DFT results

## Ag3I6MnO18 (#2)
HSE06 results
calculated band gap: 2.44 eV

## BGaTa2(0001) slab (#194)
r²SCAN results
surface energy: 2.49 J/m2

## Ba7CdO16 (#8), spin-unpolarized
PBE0 results
calculated band gap: 4.72 eV

## Hf3Mn8Nb(01-11) slab (#156)
r²SCAN results
surface energy: 2.29 J/m2

## Cs2PbBi2 (Ibam)
r2SCAN+rVV10 results
calculated band gap: 0.32 eV

## GaSiY2(10-1) slab (#11)
r²SCAN results
work function: 2.48 eV

## hcp Tm (P63/mmc), (20-21) surface
r²SCAN results
work function: 3.34 eV
expt.: Tm (P63/mmc): work function = 3.1 eV (polycrystal)

## antiperovskite OPbSr3(211) slab
RPBE results
remark: on (211), C next to Pb and Sr, O to Sr
barrier to splitting adsorbed CO in RPBE: 1.57 eV
barrier to splitting gaseous CO in RPBE: 1.04 eV
energy of CO's fragments side by side in RPBE: -0.47 eV
transition-state energy for splitting CO in RPBE: 1.044 eV

## LaRuGe (P4/nmm)
r2SCAN+rVV10 results
shear modulus: 37 GPa
Young's modulus: 96 GPa

## Al6Ni5 (#71)
r²SCAN results
bulk modulus: 158 GPa

## AlCuHf (#38)
r²SCAN results
density: 9.43 g/cm³
energy above competing phases: 59 meV/atom
cohesive energy: 5.03 eV/atom
states at Fermi level: 0.55 per eV per atom

## gamma-Ca2O4Si
a search for hops corrected in HSE06 (with a learned potential, which alone relaxed some or all structures) results
migration barrier for interstitial Cu along the easiest path, by HSE06: 0.229 eV

## ordered Mg0.5Zn0.5Te(112) slab (#115)
the study of adsorption in HSE06 (starting from r2SCAN+rVV10's structures) results
adsorption energy of CO by HSE06: -0.36 eV

## Ag2O6TeTi (#146)
HSE06 results
calculated least direct gap: 2.48 eV
calculated band gap with spin-orbit coupling: 2.41 eV

## B3HfMn (#63), spin-unpolarized
r²SCAN results
volume: 9.2 Å³/atom

## Al8BiIn7O32Zn8 (#12)
r2SCANh results
net magnetic moment: 0.00 μB/atom

## Cu3Au-type Pt3Sc(111) slab
r²SCAN results
adsorption energy of C by r2SCAN: 1.478 eV
adsorption energy of CH3 by r2SCAN: 0.33 eV
adsorption energy of C less that of CH3 by r2SCAN: 1.15 eV

## Lu3Si4 (Cmcm)
r2SCAN+rVV10 results
elongation of the equilibrium shape: 1.04
flatness of the equilibrium shape: 1.051
share of the equilibrium shape on its main form of face: 20 %
mean surface energy of the equilibrium shape: 1.45 J/m²
formation energy of a 5 nm particle: -0.528 eV per atom
sphericity of the equilibrium shape: 0.95

## Mg2GaSbN4 (Pmn21)
G0W0@r2SCAN (with r2SCAN's spin-orbit coupling added) results
calculated least direct gap by G0W0 with spin-orbit coupling: 3.01 eV
calculated excess of the least direct gap over the band gap by G0W0 with spin-orbit coupling: 0.00 eV

## Cu2RbTaTe4 (#40), neutral V_Cu, Cu-rich conditions
r2SCAN+rVV10 results
formation energy: 0.99 eV

## Na3LiTeO5 (P-1)
r2SCAN+rVV10 results
shear modulus: 46 GPa
Young's modulus: 112 GPa

## Al2O5V (#63), start: r²SCAN+U
G0W0@r2SCAN+U with spin-orbit coupling results
band gap by G0W0 from r2SCAN+U with spin-orbit coupling: 1.90 eV
splitting of the conduction edge between the spins by G0W0 from r2SCAN+U with spin-orbit coupling: 0.73 eV

## F9Ni2Pb (#150)
r²SCAN results
density: 5.42 g/cm³
energy above competing phases: 46 meV/atom
cohesive energy: 3.71 eV/atom

## CsHgLuTe3(110) slab (#63)
r2SCAN+rVV10 results
remark: perhaps lowered by a distortion
surface energy: 0.40 J/m2